First-principles data

1. YAu2Si2 (space group I4/mmm): PBEsol DOS within ~0.2 eV of EF 0.236 states/eV per atom, Hill-averaged shear modulus GH 49.20 GPa, Young's modulus (Voigt–Reuss–Hill average) 131.2 GPa, elastic constant C11 188.9 GPa, elastic constant C12 74.34 GPa, elastic constant C13 115.2 GPa
2. Y2PdAg (space group P4/mmm), -2% biaxial strain in the (110) plane: optPBE-vdW (remark: doubtful) DOS within ~0.2 eV of EF 0.803 states/eV per atom, mean Fermi velocity ⟨vF⟩ 4.572 10⁵ m/s
3. Zr2SSe2Te (space group P3m1): LDA (VWN) DOS within ~0.2 eV of EF 0.219 states/eV per atom
4. D022 TaPd3 (space group I4/mmm): r2SCAN DOS within ~0.2 eV of EF 0.339 states/eV per atom, mean Fermi velocity ⟨vF⟩ 5.589 10⁵ m/s, unscreened plasma energy averaged over polarisation directions 4.540 eV, free-carrier plasma energy in the ab plane 4.773 eV, Drude plasma energy ħω_p along the c axis 4.034 eV, ⟨ρλ⟩ (orientational average) 15.04 10⁻¹⁶ Ω m²
5. In2GaN2As (space group P3m1), +1.5% shear strain between [1-100] and [11-20]: r2SCAN DOS within ~0.2 eV of EF 0.079 states/eV per atom, elastic strain energy 0.572 meV atom⁻¹, stress in shear 0.750 GPa
6. MnRu2Bi (space group Fm-3m): r2SCAN+rVV10 DOS within ~0.2 eV of EF 0.663 states/eV per atom, mean Fermi velocity ⟨vF⟩ 3.298 10⁵ m/s, spin polarisation near the Fermi level 81.92 %, largest atomic spin magnetic moment 3.912 Bohr magnetons
7. NiRuAl2 (space group I-4m2): PBEsol DOS within ~0.2 eV of EF 0.981 states/eV per atom, mean Fermi velocity ⟨vF⟩ 2.302 10⁵ m/s
8. SrMgZn2 (space group Amm2): HSE06 DOS within ~0.2 eV of EF 0.426 states/eV per atom, mean Fermi velocity ⟨vF⟩ 6.962 10⁵ m/s
9. Zr2Ti2PbSb (space group I4mm): HSE06 DOS within ~0.2 eV of EF 0.607 states/eV per atom
10. HfAg5 (space group P4/mmm), +2% biaxial strain in the (001) plane: PBEsol+SOC DOS within ~0.2 eV of EF 0.578 states/eV per atom
11. Pb5C4Ge (space group Cm): r2SCAN+SOC DOS within ~0.2 eV of EF 0.107 states/eV per atom
12. AlYSn2 (space group I4/mmm): PBEsol DOS within ~0.2 eV of EF 0.390 states/eV per atom, mean Fermi velocity ⟨vF⟩ 7.822 10⁵ m/s, Hill-averaged shear modulus GH 35.15 GPa, Young's modulus (Voigt–Reuss–Hill average) 89.96 GPa, elastic constant C11 95.68 GPa, elastic constant C12 64.70 GPa
13. CaNi3 (space group R-3m): AM05+U+SOC DOS within ~0.2 eV of EF 0.975 states/eV per atom
14. VMoSe3Te (space group P3m1), on the lattice of TaMoSe3Te: r2SCAN DOS within ~0.2 eV of EF 0.140 states/eV per atom, spin polarisation near the Fermi level 56.81 %, largest atomic spin magnetic moment 1.194 Bohr magnetons
15. Mo4Pt3Cu (space group Cmm2), on the lattice of Mo4Pt3Ag: OFR2 DOS within ~0.2 eV of EF 0.683 states/eV per atom
16. HfZrCO (space group R3m): GAM DOS within ~0.2 eV of EF 0.091 states/eV per atom
17. Co4ZrTaSi4 (space group Cmmm), -1.6% biaxial strain in the (001) plane: PBEsol DOS within ~0.2 eV of EF 0.470 states/eV per atom, elastic strain energy 9.789 meV atom⁻¹, mean biaxial stress (tension positive) -7.858 GPa
18. NbW3Al4 (space group Pm): HSE12+SOC DOS within ~0.2 eV of EF 0.271 states/eV per atom
19. NbRuIrCo (space group Pmmm), +1.6% biaxial strain in the (001) plane, other dimensions held: PBEsol+SOC DOS within ~0.2 eV of EF 0.894 states/eV per atom, mean Fermi velocity ⟨vF⟩ 3.829 10⁵ m/s
20. V2WTi2 (space group R-3m): HSE06 DOS within ~0.2 eV of EF 1.012 states/eV per atom
21. Sc3Cu4Si2 (space group P-62m): r2SCAN+SOC DOS within ~0.2 eV of EF 0.498 states/eV per atom
22. Ti4AgAl5 (space group P4/mmm): r2SCAN+rVV10 DOS within ~0.2 eV of EF 0.648 states/eV per atom
23. ScZrRuCu (space group F-43m), on the lattice of ScZrRuIr: sX-LDA DOS within ~0.2 eV of EF 0.514 states/eV per atom
24. LiZrSe2 (space group P-3m1), -1.5% uniaxial strain along [0001]: r2SCAN DOS within ~0.2 eV of EF 0.407 states/eV per atom, mean Fermi velocity ⟨vF⟩ 5.159 10⁵ m/s, elastic strain energy 1.267 meV atom⁻¹, σ_uniaxial (tensile > 0) -1.351 GPa